{"compound": "rhodium oxyhydroxide", "space_group": "Pmn21, no. 31", "method": "optB86b-vdW", "density [g/cm3]": 6.83, "decomposition energy (negative if stable) [meV atom⁻¹]": -36}